An O_i center in triclinic ordered TiGe0.125Si0.875 (P-1) was studied in DFT-r2SCAN, where its binding energy (BE) of one additional O atom equals 1.61 eV, its ΔV_rel(O_i) equals 10.3 Å^3 and its change in total cell magnetisation on addition of one oxygen atom equals 0.00 μ_B. An O_i center in cubic Ti3Ga2N (P4_132) was studied in DFT-r2SCAN, where its binding energy (BE) of one additional O atom equals 2.33 eV, its ΔV_rel(O_i) equals 10.1 Å^3 and its change in total cell magnetisation on addition of one oxygen atom equals 0.00 μ_B. An O_i center in tetragonal SrAg9Ga2 (I4_1/amd) was studied in DFT-r2SCAN, where its binding energy (BE) of one additional O atom equals 2.30 eV, its ΔV_rel(O_i) equals 6.7 Å^3 and its change in total cell magnetisation on addition of one oxygen atom equals 0.00 μ_B. Within DFT-r2SCAN, an O_i center in orthorhombic Hf2ZrNi4Si4 (Immm) is found to have a binding energy (BE) of one additional O atom of 1.50 eV, a ΔV_rel(O_i) of 9.2 Å^3 and a change in total cell magnetisation on addition of one oxygen atom of 0.00 μ_B. Within DFT-r2SCAN, an O_i center in rhombohedral Hf4N3 (R3m) is found to have a binding energy (BE) of one additional O atom of 5.16 eV, a ΔV_rel(O_i) of 0.0 Å^3 and a change in total cell magnetisation on addition of one oxygen atom of -4.95 μ_B. Within MS2, an O_i center in rhombohedral MgCu5 (R32) is found to have a binding energy (BE) of one additional O atom of 0.83 eV, a ΔV_rel(O_i) of 10.6 Å^3 and a change in total cell magnetisation on addition of one oxygen atom of 0.00 μ_B. An O_i center in monoclinic BaCu10P4 (C2/m) was studied in DFT-r2SCAN, where its binding energy (BE) of one additional O atom equals 2.10 eV, its ΔV_rel(O_i) equals 13.2 Å^3 and its change in total cell magnetisation on addition of one oxygen atom equals 0.00 μ_B. Within DFT-PBEsol, an O_i center in hexagonal Sc2InN (P6_3/mmc) is found to have a binding energy (BE) of one additional O atom of 3.99 eV, a ΔV_rel(O_i) of 8.6 Å^3 and a change in total cell magnetisation on addition of one oxygen atom of 0.00 μ_B. Within DFT-r2SCAN, an O_i center in orthorhombic HfGe (Pnma) is found to have a binding energy (BE) of one additional O atom of 2.02 eV, a ΔV_rel(O_i) of 9.5 Å^3 and a change in total cell magnetisation on addition of one oxygen atom of 0.00 μ_B. Within DFT-r2SCAN, an O_i center in rhombohedral PdGe64 (R-3m) (remark: with the framework broken) is found to have a binding energy (BE) of one additional O atom of 1.59 eV. Within DFT-r2SCAN, an O_i center in orthorhombic Gd3AlO6 (Cmc2_1) is found to have a binding energy (BE) of one additional O atom of -0.96 eV, a ΔV_rel(O_i) of 8.8 Å^3 and a change in total cell magnetisation on addition of one oxygen atom of 0.00 μ_B. An O_i center in antiperovskite Sc3InN (Pm-3m) was studied in DFT-r2SCAN, where its binding energy (BE) of one additional O atom equals 3.84 eV, its ΔV_rel(O_i) equals 5.1 Å^3 and its change in total cell magnetisation on addition of one oxygen atom equals 0.00 μ_B. Within r2SCAN+rVV10, interstitial O in Ca3Pd4Bi8 (Pbam) is found to have a binding energy (BE) of one additional O atom of 2.24 eV, a ΔV_rel(O_i) of 10.1 Å^3 and a change in total cell magnetisation on addition of one oxygen atom of 0.00 μ_B. Within DFT-r2SCAN, an O_i center in rhombohedral MgZr2N (R-3m) is found to have a binding energy (BE) of one additional O atom of 4.91 eV, a ΔV_rel(O_i) of 7.2 Å^3 and a change in total cell magnetisation on addition of one oxygen atom of 0.00 μ_B. An O_i center in tetragonal Ga2MoO6 (P4_2/mnm) was studied in DFT-r2SCAN, where its binding energy (BE) of one additional O atom equals -2.02 eV, its ΔV_rel(O_i) equals 13.4 Å^3 and its change in total cell magnetisation on addition of one oxygen atom equals 0.00 μ_B. Within r2SCAN+rVV10, interstitial O in HgSb2 (P-3m1) is found to have a binding energy (BE) of one additional O atom of 1.09 eV, a ΔV_rel(O_i) of 20.9 Å^3 and a change in total cell magnetisation on addition of one oxygen atom of 0.00 μ_B. An O_i center in monoclinic Ni5B2 (C2/c) was studied in DFT-r2SCAN, where its binding energy (BE) of one additional O atom equals -0.39 eV, its ΔV_rel(O_i) equals 7.7 Å^3 and its change in total cell magnetisation on addition of one oxygen atom equals 0.00 μ_B. An O_i center in cubic MnCo10B3 (Fm-3m) was studied in DFT-r2SCAN, where its binding energy (BE) of one additional O atom equals 0.87 eV, its ΔV_rel(O_i) equals 8.3 Å^3 and its change in total cell magnetisation on addition of one oxygen atom equals -0.27 μ_B. Within DFT-r2SCAN, an O_i center in hexagonal TaRu3 (P-6m2) is found to have a binding energy (BE) of one additional O atom of 1.72 eV, a ΔV_rel(O_i) of 7.1 Å^3 and a change in total cell magnetisation on addition of one oxygen atom of 0.00 μ_B. Within DFT (LDA), interstitial O in YHfN2 (R-3m) is found to have a binding energy (BE) of one additional O atom of 1.60 eV, a ΔV_rel(O_i) of 11.2 Å^3 and a change in total cell magnetisation on addition of one oxygen atom of 0.00 μ_B. An O_i center in cubic Hf2MnIr (Fm-3m) was studied in DFT-r2SCAN, where its binding energy (BE) of one additional O atom equals 2.95 eV, its ΔV_rel(O_i) equals 7.2 Å^3 and its change in total cell magnetisation on addition of one oxygen atom equals 0.00 μ_B. An O_i center in cubic Fe9Co7 (Pm-3m) was studied in DFT-r2SCAN (remark: with a doubt in its output), where its binding energy (BE) of one additional O atom equals 0.06 eV. Within DFT-r2SCAN, an O_i center in orthorhombic HgZn2O3 (Fdd2) is found to have a binding energy (BE) of one additional O atom of -1.28 eV, a ΔV_rel(O_i) of 10.3 Å^3 and a change in total cell magnetisation on addition of one oxygen atom of 0.00 μ_B. Interstitial O in Ca4Pd3Cu (Pmm2) was studied in DFT-r2SCAN (remark: sensitive to the k-mesh), where its binding energy (BE) of one additional O atom equals 4.08 eV.